## MoWSe4, sheet, in-plane εxx = εyy = -1.6%
optB86b-vdW results
hole mass (harmonic mean over directions): 0.560 m_e

## BiSeS [C2/m]
vdW-DF-C09 results
hole mass (harmonic mean over directions): 0.517 m_e

## Ba3Sn2TiO9 [P4/mmm], +0.8% biaxial strain in the (100) plane
r²SCAN results
hole mass (harmonic mean over directions): 1.798 m_e
energy relative to the unstrained cell: 1.540 meV/atom
mean in-plane stress, positive in tension: 2.563 GPa

## Zr4S5Se3 [Cm]
r²SCAN results
hole mass (harmonic mean over directions): 0.393 m_e

## AlIn2P2As [P3m1], using the Ga2AlP2As cell parameters
GGA-PBE results
hole mass (harmonic mean over directions): 0.223 m_e
shear modulus (Hill average): 30.05 GPa
Young's modulus (Hill average): 82.98 GPa
elastic constant C11: 163.4 GPa
elastic constant C12: 95.02 GPa

## Sn2YKO6 [Amm2], pressurized to 7.5 GPa
r²SCAN results
hole mass (harmonic mean over directions): 1.547 m_e

## Sn2HfGeO8 [Cmm2]
GGA-PBE results
hole mass (harmonic mean over directions): 1.649 m_e

## 19H-SiC [P3m1], +2.25% biaxial strain in the (11-20) plane, other dimensions held
r²SCAN results
hole mass (harmonic mean over directions): 0.679 m_e
energy relative to the unstrained cell: 18.63 meV/atom
mean in-plane stress, positive in tension: 12.40 GPa
experiment: unstrained SiC (4H, P63mc): hole mass 1 m_e (300 K)

## Al5As2Sb3 [R3m], using the Ga5As2Sb3 cell parameters
TPSS results
hole mass (harmonic mean over directions): 0.232 m_e

## Sn3TiS8, sheet, using the ZrSn3S8 cell parameters
WC results
hole mass (harmonic mean over directions): 0.327 m_e

## WMo3S8 [Imm2], +2% biaxial strain in the (010) plane
PBE+D3(BJ) results
hole mass (harmonic mean over directions): 0.612 m_e
energy relative to the unstrained cell: 11.50 meV/atom
mean in-plane stress, positive in tension: 5.359 GPa

## TiHfSrBaO6 [Pmmm]
GGA-PBEsol results
remark: doubtful
hole mass (harmonic mean over directions): 1.278 m_e

## bismuth sulfide, sheet, uniaxial Δa/a0 = +3%, with a the shortest lattice vector
PBE+D3 results
remark: doubtful
hole mass (harmonic mean over directions): 0.866 m_e

## Mg3Zn5O8 [Pm], +1% uniaxial strain along [001]
DFT-LDA results
hole mass (harmonic mean over directions): 0.726 m_e
energy relative to the unstrained cell: 0.399 meV/atom
uniaxial stress, positive in tension: 1.203 GPa

## YInGaN3 [C2/m], at 3 GPa
LAK results
hole mass (harmonic mean over directions): 0.691 m_e

## SnAg3P7 [P21/m], +2% equibiaxial strain in (001)
r²SCAN results
hole mass (harmonic mean over directions): 0.619 m_e
energy relative to the unstrained cell: 7.477 meV/atom
mean in-plane stress, positive in tension: 2.926 GPa